Simulation summary

low-cristobalite SiO2(101) (single-silanol coverage: 4.9 nm⁻²), band of the bend of CH bonded to two C and Hf (mixed with the C-C stretch of CH bonded to two C and Hf; umbrella of CH3 bonded to N; the highest in wavenumber of 6 such; 3 modes per cell) at the reacting site before the step O-Hf(C5H5)(NMe2)(OH)* + H2O → O-Hf(C5H5)(OH)2* + HNMe2 (earlier: HfCp(NMe2)3 binds at O-H and loses NMe2 as HNMe2, then H2O replaces the grafted group's NMe2 with OH, releasing HNMe2), 1.6 nm² supercell by PBEsol (remark: not checked against measurements) -> infrared intensity per cell for polarization perpendicular to the surface 1.2 km/mol